Calculated properties

compound  case  functional  E_vac − EF [eV]
MnP-type nickel germanide  (001) slab, film thickness 8.5 Å  GGA-PBE  4.5
Co-Cu-Al compound CoCuAl2  (110)-cut slab, t ≈ 10 Å, outermost Al atoms replaced with Sn  GGA-PBEsol  4.2